Within G0W0@PBEsol, 2H-NbSe$_{2}$ (start: PBEsol) is found to have a Z(E$_{F}$) from PBEsol-based G0W0 of 0.63, a reduction in band dispersion at E$_{F}$ by G₀W₀ corrections to PBEsol of -29 % and an occupied band width W$_{occ}$ (G0W0 starting from PBEsol) of 5.51 eV.
LaCeN2 (R-3m) was studied in r2SCAN, where its heat of formation equals -1.6 eV atom⁻¹.
Sr$_{2}$Zn$_{7}$ (Cmcm, #63) was studied in r2SCAN, where its total magnetic moment per atom equals 0.0 μB per atom.
Within r2SCAN, for the best-conducting or the mean polarisation, TiTa$_{3}$C$_{4}$ (Pm$\bar{3}$m, #221) (wavelength: 1240, thickness: 10) (remark: above a zero of ε1 at 2.27 eV that is too damped to count) is found to have a lowest plasmon excitation energy (polarization-averaged or polarized along the best-conducting direction) of 23.75 eV.
NdBi$_{2}$O$_{4}$Cl (P4/mmm, #123) was studied in r2SCAN+rVV10, where its mass per unit volume equals 8.00 g/cc and its signed distance to the hull of all other phases (positive above) equals -65 meV per atom.
Within AMSET without the carriers' screening of phonons (r2SCAN's bands fitted to HSE06's, with spin-orbit coupling), chalcopyrite MgSnP$_{2}$ is found to have a POP share of the total electron scattering rate at 900 K (pure crystal) of 92 %, an AMSET n-type PF_best/PF_worst at 900 K and the optimal doping for the best axis of 1.7, an AMSET power factor at 900 K and optimal electron doping along the most favourable axis of 43.9 μW/(cm K²), an electrical conductivity at an electron concentration of 10¹⁹ cm⁻³ and 900 K (AMSET) of 79 S/cm and a μ$_{e}$ (n = 10¹⁹ cm⁻³, 900 K, AMSET) of 49 cm² V⁻¹ s⁻¹.
Pd$_{5}$Al$_{6}$ (P$\bar{3}$m1, #164) was studied in r2SCAN, where its direction-averaged CLTE at 300 K (full QHA with r2SCAN) equals 13.0 ppm/K, its percentage of the positive CTE contribution offset by negative-Grüneisen modes at 300 K (r2SCAN) equals 0.00 % and its thermal expansion mismatch (r2SCAN mean α$_{L}$ at 300 K vs. 21 × 10⁻⁶/K) equals 8.9 ppm/K.
Y$_{3}$InO$_{6}$ (Ia$\bar{3}$, #206) was studied in r2SCAN, where its bulk elastic modulus equals 151 GPa.
Within Slack's formula on r2SCAN's elastic constants, K$_{3}$GaO$_{3}$ (C2/m, #12) is found to have a κ$_{lat}$ at 300 K from Slack's equation of 1.18 W m⁻¹ K⁻¹.
A (130)-oriented surface of RbAgHfSe$_{3}$ (Cmcm, #63) was studied in r2SCAN+rVV10, where its γ$_{surf}$ equals 0.4 J m-2.
scheelite-type NaTcO$_{4}$ was studied in r2SCAN, where its total magnetic moment per atom equals 0.0 μB per atom.
scheelite-type AgTcO4 (I41/a) was studied in ensemble Monte Carlo (on r2SCAN's valleys corrected by HSE06) (remark: with couplings borrowed from higher states), where its (v$_{peak}$ − v$_{d}$(2E_peak))/v$_{peak}$ for electrons equals 7 %, its maximum electron drift velocity equals 0.59 10⁷ cm/s, its electric field to reach 90% of the maximum electron drift velocity equals 680 kV/cm, its electron mobility parallel to the electric field (Monte Carlo) equals 17 cm² V⁻¹ s⁻¹, its ensemble-averaged electron energy at a field strength of 300 kV/cm equals 0.068 eV and its average electron transit velocity for the first 50 nm traveled in a 300 kV/cm field equals 0.36 10⁷ cm/s.
Within r2SCAN, IrTe$_{2}$ (C2/m, #12) is found to have a modulus of rigidity (G) of 53 GPa and an E of 134 GPa.
Within r2SCAN, for one domain at 0 K, ZnGa$_{2}$GeN$_{4}$ (Pmn2$_{1}$, #31) is found to have an abs(d$_{33}$) of 2.5 pC/N.
Within r2SCAN+U, HfV2O6 (P42/mnm) is found to have a site magnetic moment (max.) of 0.84 μ_B, a net magnetization of 0.24 T and a lowest energy among non-FM spin configurations, referenced to FM of 11 meV per magnetic atom.
Within r2SCAN+rVV10, CsPrHgTe$_{3}$ (Cmcm, #63) is found to have a heat of formation of -1.2 eV atom⁻¹.
Within r2SCAN, Reuss's bound at 300 K, Ba6Mg23 (Fm-3m) is found to have a r2SCAN Reuss-averaged bulk modulus at 300 K of 24.1 GPa.
Within self-consistent phonons (a learned potential corrected by r2SCAN+rVV10, on DFT's structure as the potential relaxed it when warm), kesterite Ag2GeS4Zn (I-4, tetragonal) (temperature: 300) is found to have a static frequency of the softest supercell mode at 300 K from SCPH with an r2SCAN-corrected MLIP of 22 cm-1, a static ω of the softest cell-doubling phonon (T = 300 K, SCPH, r²SCAN-corrected ML potential) of 30 cm-1, a static frequency of the lowest Γ-point optical phonon at 300 K from SCPH with an r2SCAN-corrected potential of 26 cm-1, a static ω of the lowest optical phonon at Γ (if polar, T = 300 K, SCPH, r²SCAN-corrected ML potential) of 26 cm-1, a degree of anharmonicity at 300 K with zero-point vibrations included (SCPH, ML potential corrected to r2SCAN) of 0.28 and an equilibrium volume at 300 K (SCPH, r2SCAN-corrected MLIP) of 21.30 Å^3/atom.
MnNi6As (Fm-3m) was studied in r2SCAN+rVV10, where its volume per atom equals 11 Å^3/atom.
A (210)-oriented surface of V$_{6}$GeSi (Pm$\bar{3}$, #200) was studied in r2SCAN, where its γ$_{surf}$ equals 2.4 J m-2.
SmSbO$_{4}$ (P$\bar{1}$, #2) was studied in r2SCANh, where its mass per unit volume equals 7.22 g/cc and its signed distance to the hull of all other phases (positive above) equals -65 meV per atom.
Within r2SCAN+rVV10, RbAu$_{2}$AsS$_{4}$ (I222, #23) is found to have a volume per atom of 26 Å^3/atom.
PbTi$_{3}$O$_{7}$ (P2$_{1}$/m, #11) was studied in HSE06 with spin-orbit coupling where it matters, over all directions, where its electron band mass equals 3.36 m_e.
tetradymite-type Sb$_{2}$Te$_{2}$Se (R$\bar{3}$m, #166) was studied in r2SCAN+D4, where its modulus of rigidity (G) equals 18 GPa and its E equals 45 GPa.